1. Cs2InAlF6 (Fm-3m, #225): r2SCAN static dielectric constant 13
2. Ba2BiBr (R-3m, #166): r²SCAN+rVV10 static dielectric constant 14